compound & space group & system & theory & remark & result \\
\hline
hexagonal boron nitride & - & complex formed by boron on the nitrogen site and substitutional carbon on the nitrogen site, at the measured lattice, charge 0, spin 1/2, about C1 symmetry, nucleus: B with 2 N at 1.42 Å and 1 B at 1.60 Å, 1.6 Å from the atom with the most spin & DD-PBE0 on HSE06 geometries & - & isotropic hyperfine parameter a for ¹¹B 4.92 MHz; axial part b of the boron-11 hyperfine tensor (where A∥ = a + 2b) 5.88 MHz; nuclear quadrupole coupling constant of ¹¹B 4.36 MHz; N↑ − N↓ in the atom's Voronoi cell 0.056 electrons \\
wurtzite GaN & P63mc & B on Ga's site next to Zn on Ga's site, charge 0, spin 1/2, about C1 symmetry, nucleus: B with 3 N at 1.49 to 1.55 Å, part of the defect, 2.78 Å from the atom with the most spin & PBEsol on HSE06 geometries & - & isotropic hyperfine parameter a for ¹¹B 0.40 MHz; axial part b of the boron-11 hyperfine tensor (where A∥ = a + 2b) 0.40 MHz; nuclear quadrupole coupling constant of ¹¹B 3.32 MHz; N↑ − N↓ in the atom's Voronoi cell 0.000 electrons \\
aluminum nitride (AlN) & - & complex formed by substitutional boron on the aluminum site and substitutional calcium on the aluminum site, charge 0, spin 1/2, about Cs symmetry, nucleus: B with 3 N at 1.44 to 1.54 Å, part of the defect, 2.84 Å from the atom with the most spin & r2SCAN on HSE06 geometries & in a test radical the isotropic part was over 25% off the all-electron value & isotropic hyperfine parameter a for ¹¹B 0.10 MHz; axial part b of the boron-11 hyperfine tensor (where A∥ = a + 2b) 0.43 MHz \\
Si2N2O & Cmc21 & B on Si's site next to C on N's site, charge -1, spin 1/2, about C1 symmetry, nucleus: B with 1 O at 1.49 Å, 2 N at 1.60 Å and 1 C at 1.63 Å, part of the defect, 1.63 Å from the atom with the most spin & HSE06 hybrid DFT & in a test radical the isotropic part was over 25% off the all-electron value & isotropic hyperfine parameter a for ¹¹B -23.0 MHz; axial part b of the boron-11 hyperfine tensor (where A∥ = a + 2b) 1.51 MHz \\